Simulation summary

MACE-MPA-0 (machine-learned potential) run on TaNbWSi6 (Fmm2) finished: V/N = 14 Å^3/atom
r²SCAN-L run on La8As5S3 (R-3m) finished: V/N = 28 Å^3/atom